Calculated properties

Within r²SCAN, the (112̄0) Al2 Co1 Fe4 surface (space group R3m, no. 160) is found to have a WF of 4.74 eV. the (101̄2) B1 Co4 La1 surface (space group P6/mmm, no. 191) was studied in r²SCAN, where its WF equals 3.59 eV. Within r²SCAN, the (010) surface of In5Sn (space group Cmmm) is found to have a WF of 4.03 eV. the (101̄1) hcp nickel surface (space group P6₃/mmc, no. 194) was studied in r²SCAN, where its WF equals 4.70 eV. Measurements on Ni (Fm-3m) find a work function of 5.1 eV. the (1 1 3) Pt1 Sc1 Si2 surface (space group Pnma, no. 62) was studied in r²SCAN, where its WF equals 4.34 eV. Within r²SCAN, the (110) surface of TaFe2B2 (space group I4/mmm) is found to have a WF of 4.20 eV. Within r²SCAN, the (0 1 1̄) Fe7 Mn6 surface (space group P1̄, no. 2) is found to have a WF of 3.92 eV. the (3 3 1) Hf1 Sb1 Tc2 surface (space group Fm3̄m, no. 225) was studied in r2SCAN+rVV10, where its WF equals 4.39 eV. Within r²SCAN, the (0 0 1) surface plane of platinum digermanide (PtGe₂) (space group Pnnm, no. 58) is found to have a WF of 4.71 eV. the (112̄8) Ca1 Ga1 Ge1 surface (space group P6₃/mmc, no. 194) was studied in r²SCAN, where its WF equals 3.87 eV. The (210) surface of PtSi2 (space group Fm-3m) was studied in r²SCAN, where its WF equals 4.94 eV. Within r²SCAN, the (2 1 0) Dy1 Ni1 Sn1 surface (space group Pnma, no. 62) (spin-paired calculation) is found to have a WF of 3.66 eV. the (1 0 1) Si4 V5 surface (space group Pnma, no. 62) was studied in r²SCAN, where its WF equals 4.33 eV. the (0 0 1) Cu2 Pt3 surface (space group I4/mmm, no. 139) was studied in r²SCAN, where its WF equals 5.72 eV. the (1 1 1) Na1 Pd2 surface (space group Fd3̄m, no. 227) was studied in r²SCAN, where its WF equals 3.23 eV. The (10-13) surface of Ru3Al2Ge (space group P-3m1) was studied in r²SCAN, where its WF equals 4.63 eV. Within r²SCAN, the (1 1 1) C2 Fe1 Sc1 surface (space group P4/nmm, no. 129) (spin-paired calculation) is found to have a WF of 4.07 eV. Within r²SCAN, the (0 0 1) Nb4 Ru1 surface (space group C2/m, no. 12) is found to have a WF of 3.63 eV. Within r²SCAN, the (1 0 3) Ni2 Sb2 Sm1 surface (space group P4/nmm, no. 129) (spin-paired calculation) is found to have a WF of 4.18 eV. Within r2SCAN+rVV10, the (1 1 1) As1 Cu1 Si1 Zr1 surface (space group P4/nmm, no. 129) is found to have a WF of 4.39 eV. the (0 2 1) Sn2 Y1 surface (space group Cmcm, no. 63) was studied in GGA-PBEsol, where its WF equals 4.29 eV. Within r²SCAN, the (1 1 0) Rh3 Ti4 surface (space group I4/mmm, no. 139) is found to have a WF of 4.15 eV. Within r²SCAN, the (113) surface of Pd15InBi4 (space group P4/mmm) is found to have a WF of 4.45 eV. the (1 1 4) Be3 Rh4 Si1 surface (space group I4/mmm, no. 139) was studied in r²SCAN, where its WF equals 4.91 eV. The (011̄3) surface plane of discandium carbide (Sc₂C) (space group P3̄m1, no. 164) was studied in r²SCAN, where its WF equals 3.13 eV. the (1 3 0) Hf3 O1 Zn1 surface (space group Cmcm, no. 63) was studied in r2SCAN+rVV10, where its WF equals 4.03 eV. Within r²SCAN, the (1 1 2) C2 O1 Zr6 surface (space group Pnnm, no. 58) is found to have a WF of 3.42 eV. The (010) surface of TaV3C2 (space group Imma) was studied in r²SCAN, where its WF equals 3.48 eV. The (0001) surface of Nd2Ru3Pd (space group R-3m) was studied in r²SCAN, where its WF equals 2.39 eV. the (1 1 0) N1 Sc3 Sn1 surface (space group Pm3̄m, no. 221) was studied in r²SCAN, where its WF equals 2.82 eV. Within r2SCAN+rVV10, the (1 1 1) C49 titanium disilicide surface (space group Cmcm, no. 63) is found to have a WF of 4.37 eV. Experimentally, TiSi2 (Fddd) has a work function of 3.95 eV. the (0 1 0) Ir1 Mn2 surface (space group Cmmm, no. 65) was studied in r²SCAN, where its WF equals 4.55 eV.